Calculated properties

We ran rev-vdW-DF2 on the band of the bend of OH bonded to Si (mixed with the Si-O stretch of OH bonded to Si; bend of OH bonded to Hf and Si; the higher in wavenumber of 2 such; one mode per cell) at the reacting site after the step Hf-O-H* + AlMe3 → Hf-O-AlMe2* + CH4 (earlier: HfCl4 binds at O-H and loses Cl as HCl, then H2O replaces the grafted group's Cl with OH, releasing HCl (three times)) on α-cristobalite SiO2(101) with 4.9 single silanols per nm² (1.6 nm² cell) (remark: such values missed their lab check in r2SCAN+rVV10; the product may have lower forms) and found that its harmonic wavenumber is 999 cm-1.